{"compound": "orthorhombic AuCu", "space_group": "#59", "method": "AM05", "remark": "doubtful: it relaxed to a cell whose proportions differ from the given one's by over 8%", "density of states within about 0.2 eV of the Fermi level [states/eV per atom]": 0.267, "mean Fermi velocity [10⁵ m/s]": 9.907}
{"compound": "ScMn2Si2", "space_group": "I4/mmm", "method": "optB88-vdW+U", "density of states within about 0.2 eV of the Fermi level [states/eV per atom]": 0.577, "spin polarisation near the Fermi level [%]": 16.63, "largest spin moment on one atom [μB]": 1.738}
{"compound": "tetragonal SrHg3Ga", "space_group": "#107", "system": "+1.5% uniaxial strain along [100], other dimensions held", "method": "r2SCAN", "density of states within about 0.2 eV of the Fermi level [states/eV per atom]": 0.420, "energy relative to the unstrained cell [meV/atom]": 1.048, "uniaxial stress, positive in tension [GPa]": 0.901}
{"compound": "cubic MgLu3C", "space_group": "#221", "system": "on the lattice of MgY3C", "method": "HSE06", "density of states within about 0.2 eV of the Fermi level [states/eV per atom]": 0.520}
{"compound": "orthorhombic SrCuO2", "system": "at 2.5 GPa", "method": "r²SCAN+SOC", "density of states within about 0.2 eV of the Fermi level [states/eV per atom]": 0.167}
{"compound": "cubic ScCuIn", "space_group": "#216", "method": "r2SCAN", "density of states within about 0.2 eV of the Fermi level [states/eV per atom]": 1.071, "mean Fermi velocity [10⁵ m/s]": 2.907, "Drude plasma energy (mean over directions) [eV]": 3.889, "resistivity times mean free path, ρλ (mean over directions) [10⁻¹⁶ Ω m²]": 12.89}
{"compound": "Nb4WCr", "space_group": "P4/mmm", "method": "SCAN+rVV10", "density of states within about 0.2 eV of the Fermi level [states/eV per atom]": 1.031}
{"compound": "tetragonal Mg5Au", "space_group": "#123", "method": "HSE06", "density of states within about 0.2 eV of the Fermi level [states/eV per atom]": 0.353}